Simulation summary

DFT (LDA) run on ordered TiNiGe0.25Si0.75 (space group Pm), +1% uniaxial strain along [100] finished: computed band gap = 0.00 eV
MACE-MPA-0 (machine-learned potential) run on MnCu2Zn (space group P4/mmm), -1% biaxial strain in the (001) plane (remark: doubtful: it relaxed to a cell whose proportions differ from the given one's by over 8%) finished: E_strain = 0.190 meV atom⁻¹, avg. in-plane stress (+ = tension) = -0.239 GPa
LAK run on HfZr7C4N (space group R3m) (remark: doubtful: it includes the strain energy of another functional's geometry) finished: formation energy from the elements = -0.97 eV atom⁻¹
DFT-PBEsol run on strontium hexafluorosilicate (space group R-3) finished: absorption edge at α = 10 μm⁻¹ = 8.604 eV, R(589 nm) = 2.936 %, real part of the complex refractive index at 589 nm = 1.413, absorption index k at 589 nm = 0.000, real part of the complex refractive index at 193 nm = 1.499, absorption index k at 193 nm = 0.000